Calculated properties

Formula	Space group	System	Theory	Remark	Result
GaLu3O6	R3	-	SevenNet-l3i5 (machine-learned potential)	-	minimum optical phonon frequency ω_min at the Γ point (imaginary modes negative) 107.7 cm-1
HgCdSTe	P3m1	-0.8% biaxial strain in the (0001) plane	PBE	-	minimum optical phonon frequency ω_min at the Γ point (imaginary modes negative) 20.76 cm-1
Zn2Li	P6/mmm	-	PBE+D3(BJ)	-	minimum optical phonon frequency ω_min at the Γ point (imaginary modes negative) -53.74 cm-1
VZr2HfO8	I-42m	-	PET-OMat-S (machine-learned potential)	-	minimum optical phonon frequency ω_min at the Γ point (imaginary modes negative) 82.48 cm-1
Mo2SSe2Te	P3m1	-1.6% biaxial strain in the (0001) plane	MACE-MPA-0+D3(BJ) (machine-learned potential)	-	minimum optical phonon frequency ω_min at the Γ point (imaginary modes negative) 18.85 cm-1
α-cristobalite GeO2	P41212	+2.4% biaxial strain in the (001) plane	PBEsol	-	minimum optical phonon frequency ω_min at the Γ point (imaginary modes negative) 67.65 cm-1
famatinite AlGa3As4	-	+3% uniaxial strain along [100]	GFN1-xTB (tight binding)	-	minimum optical phonon frequency ω_min at the Γ point (imaginary modes negative) 60.17 cm-1
Al2SbPO8	P222	-	SevenNet-l3i5+D3(BJ) (machine-learned potential)	-	minimum optical phonon frequency ω_min at the Γ point (imaginary modes negative) -48.77 cm-1
ScKSTe	R3m	-	PBE	-	minimum optical phonon frequency ω_min at the Γ point (imaginary modes negative) 93.30 cm-1
ZnSe	P4/nmm	+3% biaxial strain in the (001) plane, other dimensions held	PBE+D3(BJ)	-	minimum optical phonon frequency ω_min at the Γ point (imaginary modes negative) 72.84 cm-1
Sn2CO	R-3m	-	PBE	-	minimum optical phonon frequency ω_min at the Γ point (imaginary modes negative) -291.2 cm-1
AlGaCo2	P4/mmm	-1% biaxial strain in the (110) plane	PET-MAD-S 1.6 (machine-learned potential)	-	minimum optical phonon frequency ω_min at the Γ point (imaginary modes negative) 197.2 cm-1
HfZrF8	P2	-	PET-MAD-S 1.6+D3(BJ) (machine-learned potential)	-	minimum optical phonon frequency ω_min at the Γ point (imaginary modes negative) 105.4 cm-1
NiRu7	P4/mmm	-	GFN1-xTB (tight binding)	doubtful: it relaxed to a cell whose proportions differ from the given one's by over 8%	minimum optical phonon frequency ω_min at the Γ point (imaginary modes negative) -171.0 cm-1
Ge5Si3	P3m1	-	GFN1-xTB (tight binding)	-	minimum optical phonon frequency ω_min at the Γ point (imaginary modes negative) 47.37 cm-1
Sc2AlN3	I4/mmm	-	PET-OMat-S+D3(BJ) (machine-learned potential)	-	minimum optical phonon frequency ω_min at the Γ point (imaginary modes negative) 120.2 cm-1
ZrHfO4	P-4m2	+3.6% shear strain between [001] and [110]	PBEsol	-	minimum optical phonon frequency ω_min at the Γ point (imaginary modes negative) 102.2 cm-1; mean clamped-ion dielectric constant 5.353
BeCuN	P21/c	-	PET-MAD-S 1.6 (machine-learned potential)	-	minimum optical phonon frequency ω_min at the Γ point (imaginary modes negative) 79.31 cm-1
CuPt-ordered InGaAs2	R3m	+1.5% biaxial strain in the (0001) plane	PET-OMat-S (machine-learned potential)	-	minimum optical phonon frequency ω_min at the Γ point (imaginary modes negative) 43.60 cm-1
hexagonal close-packed Sn	-	at 4.5 GPa	GFN1-xTB (tight binding)	-	minimum optical phonon frequency ω_min at the Γ point (imaginary modes negative) 92.78 cm-1
SiGe	Pmma	+1.8% shear strain between [010] and [100]	PBE	-	minimum optical phonon frequency ω_min at the Γ point (imaginary modes negative) 99.19 cm-1
LiK5S3	P-62m	-	PET-MAD-S 1.6+D3(BJ) (machine-learned potential)	-	minimum optical phonon frequency ω_min at the Γ point (imaginary modes negative) -81.46 cm-1
PbAg2	Fm-3m	-	PET-MAD-S 1.6 (machine-learned potential)	-	minimum optical phonon frequency ω_min at the Γ point (imaginary modes negative) 72.50 cm-1
wurtzite GaAs	-	-	PBEsol	-	minimum optical phonon frequency ω_min at the Γ point (imaginary modes negative) 56.74 cm-1
BaGeSi3O9	P-6c2	-	rigid-ion Morse (force field)	-	minimum optical phonon frequency ω_min at the Γ point (imaginary modes negative) 73.32 cm-1
CdGeN2	P3m1	-	MACE-MPA-0 (machine-learned potential)	-	minimum optical phonon frequency ω_min at the Γ point (imaginary modes negative) 67.33 cm-1
Sn2CSi	P21/m	-	r2SCAN	-	minimum optical phonon frequency ω_min at the Γ point (imaginary modes negative) 63.57 cm-1
YSc2N3	Immm	-	PET-OMat-S (machine-learned potential)	-	minimum optical phonon frequency ω_min at the Γ point (imaginary modes negative) 144.9 cm-1
Al8P5As3	Pm	-	SevenNet-l3i5 (machine-learned potential)	-	minimum optical phonon frequency ω_min at the Γ point (imaginary modes negative) 66.54 cm-1
PbZrO2Se	P4/mmm	at 10 GPa	PBE	-	minimum optical phonon frequency ω_min at the Γ point (imaginary modes negative) -174.7 cm-1
SrZrZn4Sb4	P2/m	-	PET-OMat-S (machine-learned potential)	-	minimum optical phonon frequency ω_min at the Γ point (imaginary modes negative) 26.74 cm-1
SiZrN2	P4/mmm	-	r2SCAN	-	minimum optical phonon frequency ω_min at the Γ point (imaginary modes negative) -417.1 cm-1